ScGa2RhO6 (space group P21/m), (100) surface by r²SCAN => surface energy 0.69 J/m²